First-principles data

LDA run on tin dioxide [P3221], (0001) face, 6.4-Å-thick slab finished: E_vac − E_CBM = 6.48 eV; vs measured: SnO2 (P42/mnm): electron affinity = 4.8 eV
LDA run on Si3C5 [Cm], sheet, 1 layer (remark: doubtful) finished: E_vac − E_CBM = 4.46 eV
AM05 run on Al5P2As3 [R3m], (11-20) surface, 4.0 Å film finished: E_vac − E_CBM = 3.56 eV
HSE06@PBE run on SnGeO4 [I41md], (110) surface, 9.4 Å film finished: E_vac − E_CBM = 6.28 eV
r²SCAN run on ordered Mg0.8Zn0.2S [C2/m], (100) face, 5.3-Å-thick slab finished: E_vac − E_CBM = 3.38 eV
PBE run on ordered AlP0.75As0.25 [Cm], (010) face, 5.9-Å-thick slab finished: E_vac − E_CBM = 5.11 eV
PBE0 run on Sc2CSe [R3m], (11-20) face, 9.5-Å-thick slab finished: E_vac − E_CBM = 2.27 eV
HSE06 run on CdCl2, Br substituting for Cl in a sheet, 1 in 24 finished: E_vac − E_CBM = 3.72 eV
PBE run on ordered In0.5Al0.5Sb [R3m], (11-20) face, 4.5-Å-thick slab finished: E_vac − E_CBM = 3.69 eV
LDA run on ZnBaAsF [P4/nmm], (100) face, 4.2-Å-thick slab finished: E_vac − E_CBM = 3.18 eV
HSEsol run on ordered Ge0.5Si0.5O2 [P-421m], (100) face, 8.6-Å-thick slab finished: E_vac − E_CBM = 4.97 eV
PBEsol run on SnPtSeS3, sheet (remark: doubtful) finished: E_vac − E_CBM = 4.69 eV